Calculated properties

crystal	system	theory	remark	min E_seg vs. substitutional solute in bulk CuAl₂ (E_seg < 0: segregation favored) [eV]
Cl-for-Al substitution at the (112)[11̄0] symmetric tilt grain boundary in the θ phase CuAl₂	Γ = 1/0.83 atoms/nm²	r²SCAN	not checked against measurements; the solute relaxes over 1 Å off that site	-0.86